At the rev-vdW-DF2//r²SCAN+rVV10 level, the reaction Si-H* + hexyne → Si-(hexyne·H)* (hexyne = 3-hexyne) on Si(100)-(2×1) with two H per dimer, one on each dimer atom (in-plane cell area 1.18 nm²) (remark: not checked against measurements) shows a ΔE_rxn (separated reactants → adsorbed products) of -2.04 eV.
At the PBEsol on rescaled r²SCAN geometries level, cleavage along a (111) plane decorated with F interstitials in aluminum in Fm3̄m, #225 (F areal density 3.63 nm⁻², i.e. 1 per 4 in-plane primitive cells, uncharged cell, interlayer spacing 2.30 Å at the cut) (remark: not checked against measurements) shows an E_seg per F atom (bulk → relaxed cleavage surface, negative values weaken cohesion) of -1.94 eV, a relative change in relaxed cleavage energy compared with the pristine crystal of -56.9 % and a relaxed work of separation W_sep (both surfaces combined) of 0.843 J/m².
According to transition-state theory on HSE06-D3(BJ)//r²SCAN+rVV10, the reaction O-H* + HfCp(NMe2)3 → O-Hf(C5H5)(NMe2)2* + HNMe2 (HfCp(NMe2)3 = (cyclopentadienyl)tris(dimethylamido)hafnium) at a full inhibitor layer of bis(dimethylamino)dimethylsilane (bound by SiMe2(NMe2)2 + H* → SiC4H12N* + C2H7N; 2.1 per nm²) on a-SiO₂ (4.1 OH/nm²) (in-plane cell area 1.45 nm², pressure of the gas 10 Pa) (remark: not checked against measurements; an unconfirmed saddle; includes a rearrangement of the surface; one patch of a glass that a learned potential made; the slab has a lower form; with estimated vibrations) has a decadic logarithm of the reverse reaction rate constant, k in s⁻¹, at 250 °C of 6.0.
According to PBE0-D3(BJ)//ωB97X-D3(BJ), the gas-phase dissociative electron attachment e⁻ + InMe2(CH2Ph) → InMe(CH2Ph)⁻ + CH3 (remark: not checked against measurements) has a reaction threshold energy from thermochemistry at 0 K of 0.98 eV.